Simulation summary

## intermetallic Rh3Pb7 (#229)
a learned potential, at 300 K with vibrations, on a structure that the potential relaxed and DFT didn't results
MLIP atomic volume at 300 K with phonon contributions: 22.97 Å^3/atom

## lutetium titanium niobium carbide (Lu2TiNbC4) (#10)
a learned potential, at 300 K with vibrations, on a structure that the potential relaxed and DFT didn't results
MLIP atomic volume at 300 K with phonon contributions: 12.42 Å^3/atom

## TlCu3Te3 (Fmmm)
a learned potential, at 300 K with vibrations, on a structure that the potential relaxed and DFT didn't results
MLIP atomic volume at 300 K with phonon contributions: 25.14 Å^3/atom

## lanthanum vanadium ruthenium silicide (La2VRu3Si4) (#21)
a learned potential, at 300 K with vibrations, on a structure that the potential relaxed and DFT didn't results
MLIP atomic volume at 300 K with phonon contributions: 17.78 Å^3/atom

## MgRuSi (P4/nmm)
a learned potential, at 300 K with vibrations, on a structure that the potential relaxed and DFT didn't results
MLIP atomic volume at 300 K with phonon contributions: 16.64 Å^3/atom

## magnesium hafnium silicide (MgHfSi) (#129)
a learned potential, at 300 K with vibrations, on a structure that the potential relaxed and DFT didn't results
MLIP atomic volume at 300 K with phonon contributions: 18.13 Å^3/atom

## NaAgTe (P4/nmm)
a learned potential, at 300 K with vibrations, on a structure that the potential relaxed and DFT didn't results
MLIP atomic volume at 300 K with phonon contributions: 25.59 Å^3/atom

## zirconium niobium lead arsenide (Zr3Nb2Pb3As) (#193)
a learned potential, at 300 K with vibrations, on a structure that the potential relaxed and DFT didn't results
MLIP atomic volume at 300 K with phonon contributions: 20.65 Å^3/atom